Task: estimate the r2SCAN+rVV10 result for a gain peak (mostly the symmetric C-H stretch of CH3 bonded to Si) in the infrared difference spectrum (after less before, reacting groups only, field normal to the surface, 20 cm-1 line width) of the step SiH3CH3(g) → SiH2CH3* + H* (at neighbouring atoms of two dimers in one row (bare Si and bare Ge)) on adsorbate-free Si(001)-(2x1) (2.4 nm² cell) (remark: the product may have lower forms).
Answer: ω_harm 3007 cm-1

Q: What does r2SCAN+rVV10//rev-vdW-DF2 give for SiIN(C(CH3)(NCH(CH3)2))(CH(CH3)2) adsorbed on Si-terminated NiSi2(111) (remark: the same calculation in rev-vdW-DF2 missed its lab check)?
A: The E_form relative to CH4, NH3, SiH4, HI and H2 gases is 5.17 eV.

Task: estimate the CCSD(T)//ωB97X-D3(BJ) result for gas-phase negative ion formation via e⁻ + PH2(SiH3) → PH(SiH3) + H⁻ (remark: not checked against measurements).
Answer: thermochemical threshold at 0 K 2.73 eV

Q: What does DFT (r2SCAN) give for an O atom (bonded to 1 In, 1 Ga and 1 Zn; 2.83 Å from the defect) at interstitial H (charge -1; as H on metal; nearest metals Zn at 1.7 Å, In at 2.0 Å, In at 2.8 Å, In at 3.0 Å and Zn at 3.1 Å) in In-Ga-Zn oxide (amorphous, 5:1:6 metal atomic ratio) (remark: such values missed their lab check; a learned potential made the glass; usually not the lowest form at this charge)?
A: The nuclear quadrupole coupling constant C_Q of ¹⁷O is -3.43 MHz and the electric-field-gradient (EFG) asymmetry η is 0.53.

Q: What does PBE0-D3(BJ)//ωB97X-D3(BJ) give for CHFBrI → CHBrI + F (gas phase) (remark: not checked against measurements)?
A: The energy required to break the bond at T = 0 K is 4.40 eV.

Q: What does hybrid DFT (HSE06) give for La_Mo in 2H-MoSe2 (space group P6_3/mmc)?
A: The shortest La–Se bond length, q = 0 is 2.80 Å, the magnitude of the La displacement from its lattice site for defect charge 0 is 0.02 Å, the shortest La–Se bond length, q = -1 is 2.81 Å, the magnitude of the La displacement from its lattice site for defect charge -1 is 0.01 Å, the shortest La–Se bond length, q = -2 is 2.79 Å and the magnitude of the La displacement from its lattice site for defect charge -2 is 0.01 Å.

Q: What does hybrid DFT (HSE06) give for wurtzite AlN with Mg on 12.5% of the cation sites and Zr on 12.5% of the cation sites, with the dopants filling whole columns along c (stress-free, Al36Mg6Zr6N48 cell)?
A: The static dielectric constant perpendicular to c at fixed strain is 8.74 and the static dielectric tensor component ε33 at fixed strain is 12.29.

Task: estimate the r2SCAN+rVV10 result for the band of the rock of CH3 bonded to Si (mixed with the motion of the slab's own bonds; the higher in wavenumber of 2 such; 3 modes per cell) at the reacting site after the step C-H* + SiMe3(NMe2) → C-SiMe3* + HNMe2 on diamond(111), with one H on each top C atom (0.9 nm² cell) (remark: the product may have lower forms; less sure, as it couples to atoms that were held).
Answer: lowest harmonic frequency in the band 843 cm-1, ω_harm (highest mode of the band) 879 cm-1, harmonic vibrational wavenumber for light polarised along the surface normal 879 cm-1 and band position (harmonic, electric vector parallel to the surface) 844 cm-1

Q: What does B2GP-PLYP-D3(BJ)//ωB97X-D3(BJ) give for GaCl2(AsH3) → GaCl(AsH3) + Cl (gas phase) (remark: not checked against measurements)?
A: The energy required to break the bond at T = 0 K is 2.26 eV.

Task: estimate the hybrid DFT (HSE06) result for P_Li in ferroelectric LiNbO3 (remark: the host's gap is unsure).
Answer: (4+/2+) charge transition level above the VBM 3.69 eV, (4+/2+) charge transition level below the CBM 1.54 eV, (2+/1+) charge transition level above the VBM 4.44 eV, (2+/1+) charge transition level below the CBM 0.79 eV, (1+/0) charge transition level above the VBM 4.92 eV and (1+/0) charge transition level below the CBM 0.31 eV

Q: What does r2SCAN-D4//PBE0-D3(BJ) give for the gas-phase reaction Si(CH3)3(N(C(CH3)(NCH(CH3)2))(CH(CH3)2)) → Si(CH3)3(N(C(CH3)(N))(CH(CH3)2)) + CH3CHCH3 (remark: not checked against measurements)?
A: The reaction enthalpy at 298 K is 278.2 kJ mol⁻¹.

Task: estimate the hybrid DFT (HSE06) result for As on Si's site next to interstitial H in alpha-quartz SiO2 (space group P3221) (charge -1, spin 1/2, about C1 symmetry, nucleus: O with 1 H at 0.97 Å and 1 Si at 1.60 Å, 3.01 Å from the atom with the most spin) (remark: this charge is never the stable one).
Answer: oxygen-17 hyperfine interaction tensor eigenvalue closest to zero -3.28 MHz, intermediate-magnitude principal value of the ¹⁷O hyperfine tensor -3.44 MHz, ¹⁷O principal hyperfine coupling constant (largest in magnitude) -9.53 MHz and core correction A1c to the ¹⁷O Fermi-contact hyperfine coupling 1.41 MHz

Task: estimate the binary-encounter-Bethe (BEB) theory on Hartree-Fock orbitals with an ωB97M-V threshold result for gaseous MoPhCl5 (name: pentachloro(phenyl)molybdenum) (remark: not checked against measurements; Hartree-Fock's electronic state may differ from DFT's).
Answer: ionization rate constant Kiz for Maxwellian electrons at Te = 2 eV 6.3e-16 m³/s, ionization rate constant Kiz for Maxwellian electrons at Te = 3 eV 5.5e-15 m³/s, ionization rate constant Kiz for Maxwellian electrons at Te = 5 eV 3.8e-14 m³/s and ionization rate constant Kiz for Maxwellian electrons at Te = 10 eV 2.1e-13 m³/s

Q: What does transition-state theory on r2SCAN+rVV10 give for the reaction [C2H6N]* + Ru(tmm)(CO)3 → [C2H6N]Ru(tmm)(CO)2* + CO (Ru(tmm)(CO)3 = tricarbonyl(trimethylenemethane)ruthenium) at a full inhibitor layer of bis(dimethylamino)dimethylsilane (bound by SiMe2(NMe2)2 → SiC4H12N* + C2H6N*; 1.1 per nm²) on TiN(100) (clean surface) (1.78 nm² cell, gas at 10 Pa) (remark: not checked against measurements; its electronic state is in doubt; with estimated vibrations)?
A: The Arrhenius activation energy at 250 °C, relative to the adsorbed state is 1.63 eV, the log10 of the pre-exponential factor for the reaction from the adsorbed state in s⁻¹ at 250 °C is 13.1, the log k (base 10, k in s⁻¹) for the surface reaction from the adsorbed state at 250 °C is -2.6 and the lg of the reactive collision probability at the surface at 250 °C is -19.8.

Task: estimate the r2SCAN+rVV10 result for a surface Co atom (bonded to 7 Si, and to Zr of the adsorbate; 0.4 Å below the adsorbate-free surface's top heavy atom) beside intact adsorbed ZrCl4 on clean Si-Co-Si trilayer-terminated CoSi2(111) (coverage 0.91 per nm²) (remark: at best metastable, as a reacted form is lower).
Answer: shortest Co–Si bond 2.24 Å, longest Co-Si bond distance 2.45 Å and Co–Zr bond length to the adsorbate 2.63 Å

Task: estimate the HISS result for interstitial H near the SiO2/Si0.75Ge0.25(001) interface, with the Si0.75Ge0.25 strained to Si (2.0 Å into the amorphous SiO2 from interface 2, bonded to 1 O at charge +1, bonded to 1 H at charge -1) (remark: one site in one model; a metastable level in HSE06; the defect moves or rebonds away from this site; its depth differs with its charge; the same calculation in HSE06 missed its lab check).
Answer: (0/-1) charge transition level above the VBM of Si0.75Ge0.25 0.90 eV

Task: estimate the PBEsol with spin–orbit coupling + Boltzmann transport result for the bcc W(100) surface with randomly deposited Cl at a coverage of 3.7 atoms/nm² after annealing (mean of 2 samples, 161 Å² surface cell) (remark: the same calculation in r2SCAN missed its lab check; the bare face reconstructs in this cell).
Answer: diffusivity of surface scattering, 1 - p (0 if perfectly specular) 0.621 and excess resistivity × film thickness per surface, thick-film limit 12.54 μΩ cm nm

Task: estimate the HSE06 on r2SCAN geometries result for an O atom (bonded to 2 In, 1 Ga and 1 Zn; 3.20 Å from the defect) at an O vacancy (charge 0; the missing O was bonded to 1 In, 1 Ga and 2 Zn; nearest metals Ga at 1.8 Å, In at 2.3 Å, Zn at 2.5 Å, Zn at 2.5 Å and Zn at 3.2 Å) in InGaZnO4 in the amorphous state (remark: such values missed their lab check; a learned potential made the glass).
Answer: nuclear quadrupole coupling constant C_Q of ¹⁷O 3.56 MHz

Task: estimate the DFT (LDA) result for SrTiO3 (perovskite, 4 f.u. cell, 1 Hf in place of Ti) ((001) film clamped to the lattice of LaNiO3, space group P4, pseudocubic axes a ≤ b) (remark: the same calculation in PBEsol on the r2SCAN+rVV10 structure missed its lab check; for one orientation of the dopants).
Answer: optical dielectric constant along the a axis 5.72, optical dielectric constant along the b axis 5.72 and optical permittivity ε∞ along c 5.33

Q: What does r2SCAN + transition-state theory with r2SCAN vibrations give for Rh2Si (space group Pnma) (0.2 at.% excess Rh) (remark: this method missed its lab check on diffusion in compounds; a lower path may exist)?
A: The local Arrhenius slope −kB ∂ln D/∂(1/T) at 300 °C for net-transport, non-tracer D of whole formula units along c is 3.29 eV, the base-10 logarithm of the formula-unit diffusion coefficient for net, non-tracer transport parallel to c, in cm²/s, at 100 °C is -46.7, the base-10 logarithm of the formula-unit diffusion coefficient for net, non-tracer transport parallel to c, in cm²/s, at 300 °C is -31.3, the base-10 logarithm of the formula-unit diffusion coefficient for net, non-tracer transport parallel to c, in cm²/s, at 400 °C is -26.9, the pre-exponential term of the formula-unit diffusion coefficient for net transport in the c direction (not a tracer diffusivity) is 0.005 cm²/s and the pressure-derived activation volume Va of the formula-unit mass-transport diffusivity (non-tracer), along [001] is 0.96 atomic volumes.

Task: estimate the r2SCAN-D4//PBE0-D3(BJ) result for the gas-phase reaction TaCl5(NCMe) → TaCl5 + MeCN (NCMe: acetonitrile) (remark: not checked against measurements).
Answer: bond dissociation enthalpy at 298 K 77.4 kJ mol⁻¹

Q: What does rev-vdW-DF2 with HSE06 band edges give for Ba on Si's site in β-Si3N4 (space group P63/m) (with the pure elements as reservoirs) (remark: not converged with the cell's size; not checked against measurements)?
A: The defect formation energy at mid-gap is 5.34 eV and the preferred defect charge q with the electron chemical potential at mid-gap is -2 e.

Task: estimate the r2SCAN on r2SCAN+rVV10 geometries result for a substrate-free ZrO2 film with a thickness of 5 cation layers, cut parallel to the (111) plane of the polar Pca21 crystal (polar axis c, with 1 NH3 taken up on each face per 46 Å² cell) (remark: not checked against measurements; sensitive to the arrangement of H).
Answer: ΔE_vac (P+ surface minus P− surface) -1.43 eV

Task: estimate the DFT (r2SCAN) result for an In atom (bonded to 4 O; 3.37 Å from the defect) at an O vacancy (charge 0; the missing O was bonded to 2 In and 2 Zn; nearest metals In at 1.7 Å, In at 2.2 Å, Zn at 2.2 Å, Zn at 2.6 Å and In at 3.4 Å) in In-Ga-Zn oxide (amorphous, 4:2:3 metal atomic ratio) (remark: not checked against measurements; a learned potential made the glass; with the core hole its sign may differ).
Answer: initial-state contribution to the In 1s binding energy shift from the average over In atoms in the defect-free film -0.25 eV and defect-induced initial-state shift in the In 1s binding energy of the same atom 0.03 eV